r²SCAN run on InGa₅N₄ [P4̄m2] finished: E_form = -0.35 eV/atom
r2SCAN+U run on LiMoSiO₄ [Pnma] finished: maximum on-site magnetic moment = 1.76 μ_B, magnetization = 0.00 T, E(lowest non-FM order) − E(FM) = -7 meV per magnetic atom
r2SCAN+rVV10 run on HfTiSe₃ [C2/m] finished: E_form = -1.44 eV/atom
r²SCAN run on La₄O₅ [P2/m] finished: D_calc = 6.12 g/cc, E_compound − E_competing phases = 47 meV/atom, cohesive energy of the solid = 6.69 eV/atom
r²SCAN run on W₄Si₃ [I4̄3d] finished: average volume per atom = 15.0 Å³/atom
r²SCAN run on Ag₂ZnRuO₄ [P2/c] (remark: the magnetic order is undecided) finished: magnetic moment = 0.25 μB/atom
r²SCAN run on Mn₂Ti₃N₅ [R3̄m] finished: magnetic moment = 0.00 μB/atom
r²SCAN run on Cd4Sb2O9 [P-3c1] finished: magnetic moment = 0.00 μB/atom
r²SCAN run on FeIn₂Si [P2₁/m], NSP calculation finished: E_form = -0.12 eV/atom
r²SCAN run on Sr₂YAlO₅ [Fmmm] finished: calculated smallest direct gap = 3.97 eV
HSE run on Al3P3N8 [P4332] finished: magnetic moment = 0.00 μB/atom
r2SCAN+rVV10 run on CrO₂ [Pmmn] finished: D_calc = 4.51 g/cc, E_compound − E_competing phases = 179 meV/atom, cohesive energy of the solid = 5.21 eV/atom; vs measured: CrO2 (P42/mnm): density 4.8 g/cm³ (powder), cohesive energy 5.16 eV per atom
r²SCAN run on Ba₂C₃ [C2/m] finished: average volume per atom = 23.5 Å³/atom
r2SCAN+rVV10 run on Ni3BiN [Cmcm] finished: D_calc = 8.94 g/cc, E_compound − E_competing phases = 17 meV/atom, cohesive energy of the solid = 4.41 eV/atom, DOS at EF = 0.68 per eV per atom
HSE06 fit to orders run on Na₂Ti₇V₂TcO₂₂ [R3̄], transition: Néel finished: Curie-Weiss temperature from HSE06 energy mapping = -782 K
r²SCAN run on KLaTaMoO₆ [F4̄3m] finished: noncollinear stabilization energy with the crystal structure held fixed = 0.0 meV per magnetic atom, noncoplanar energy gain ΔE vs. the lowest collinear or coplanar spin arrangement = 0.0 meV per magnetic atom
r²SCAN run on W₆C₅ [P6₃/mcm] finished: E_form = -0.07 eV/atom
r2SCAN+U run on CuMgFeTiO₅ [P2₁] finished: maximum on-site magnetic moment = 3.71 μ_B, magnetization = 0.00 T, E(lowest non-FM order) − E(FM) = -253 meV per magnetic atom
r2SCAN+rVV10 run on SrYSnSb₃ [P3̄m1] finished: magnetic moment = 0.00 μB/atom
r2SCAN+rVV10 run on Bi₂VTe₅ [Pm] finished: D_calc = 7.22 g/cc, E_compound − E_competing phases = 50 meV/atom, cohesive energy of the solid = 3.14 eV/atom
r²SCAN run on CaIr₂As₂ [I4/mmm] finished: average volume per atom = 19.0 Å³/atom
r2SCAN+rVV10 run on NpPd₂Sb [Cm] finished: E_form = -0.72 eV/atom
r2SCAN+U run on double perovskite Sr₂FeWO₆ finished: energy required to liberate one O₂ molecule = 6.56 eV per molecule, relative mass loss Δm/m0 for the first O₂ release step = 3.1 %
HSE06 fit to orders, Monte Carlo run on α-Fe₂O₃ [R3̄c] (remark: classical, and 1070 K with the quantum factor) finished: Néel point from a fit to magnetic orders with the HSE06 hybrid functional = 763 K; vs measured: Néel temperature 948 K (hematite, natural)